Simulation summary

We ran rev-vdW-DF2 on hexagonal Ge2Sb2Te5 in P-3m1 (+5.4% [11-20]/[0001] shear strain) and found that its strain energy Es is 7.621 meV atom⁻¹ and its stress in shear is 1.222 GPa.
We ran EAM (force field) on L21 Co2FeAl (+1.5% uniaxial strain parallel to [001]) and found that its strain energy Es is 0.844 meV atom⁻¹ and its longitudinal stress in uniaxial tension (+) or compression (−) is 1.459 GPa.
When RuNi in P4/mmm (+3% shear strain between [001] and [100]) is calculated with PET-OMAD-S (machine-learned potential), the strain energy Es is 5.916 meV atom⁻¹ and the stress in shear is 5.292 GPa.
We ran Vashishta (force field) on SiO2 in P1 (-3.6% biaxial strain in the (001) plane, other dimensions held) and found that its strain energy Es is 8.641 meV atom⁻¹ and its average in-plane stress (tensile positive) is -2.427 GPa.
We ran LDA on YCd4PO4 in P4/mmm (+2.4% (001) biaxial strain, out-of-plane dimension fixed) and found that its strain energy Es is 14.86 meV atom⁻¹ and its average in-plane stress (tensile positive) is 6.023 GPa.
When D019 Ti3Ga in P63/mmc (-0.75% uniaxial strain along [11-20]) is calculated with AM05, the strain energy Es is 0.278 meV atom⁻¹ and the longitudinal stress in uniaxial tension (+) or compression (−) is -0.892 GPa.
We ran MACE-MPA-0 (machine-learned potential) on BaLaCo2O6 in P4/mmm (-1% biaxial strain in the (001) plane) and found that its strain energy Es is 0.986 meV atom⁻¹ and its average in-plane stress (tensile positive) is -1.326 GPa.
When ordered CdS0.375Te0.625 in P3m1 (-1% uniaxial strain parallel to [0001]) is calculated with PBEsol, the strain energy Es is 0.563 meV atom⁻¹ and the longitudinal stress in uniaxial tension (+) or compression (−) is -0.551 GPa.
We ran rigid-ion Morse (force field) on Zr3SiO8 in P-43m (+1.2% uniaxial strain parallel to [110]) and found that its strain energy Es is 0.601 meV atom⁻¹ and its longitudinal stress in uniaxial tension (+) or compression (−) is 1.436 GPa.
When Ga2BAl3N6 in P31m (+2% biaxial strain in the (0001) plane, other dimensions held) is calculated with PET-OMAD-S (machine-learned potential), the strain energy Es is 12.76 meV atom⁻¹ and the average in-plane stress (tensile positive) is 9.818 GPa.
When ZrSnS3Se in P3m1 (-1.5% uniaxial strain along [1-100]) is calculated with PBE+D3(BJ), the strain energy Es is 1.935 meV atom⁻¹ and the longitudinal stress in uniaxial tension (+) or compression (−) is -1.785 GPa.
When TiNbTa2Si8 in C222 (-2.4% biaxial strain parallel to (010)) is calculated with PET-OMat-S (machine-learned potential), the strain energy Es is 24.54 meV atom⁻¹ and the average in-plane stress (tensile positive) is -11.65 GPa.
When ordered In0.5Ga1.5O3 in Cm (+0.5% biaxial strain parallel to (001)) is calculated with PET-OMAD-S+D3(BJ) (machine-learned potential), the strain energy Es is 0.527 meV atom⁻¹ and the average in-plane stress (tensile positive) is 1.416 GPa.
When B4SbP3 in P-43m (+3% (110) biaxial strain, out-of-plane dimension fixed) is calculated with PET-OMat-S (machine-learned potential), the strain energy Es is 24.56 meV atom⁻¹ and the average in-plane stress (tensile positive) is 9.366 GPa.
We ran PBEsol on BaSnZr2O6 in Pmm2 (+1% biaxial strain in the (001) plane, other dimensions held) and found that its strain energy Es is 2.862 meV atom⁻¹ and its average in-plane stress (tensile positive) is 3.087 GPa.
We ran Stillinger-Weber (force field) on hexagonal CdS (+2.4% (11-20) biaxial strain, out-of-plane dimension fixed) and found that its strain energy Es is 13.00 meV atom⁻¹ and its average in-plane stress (tensile positive) is 3.354 GPa.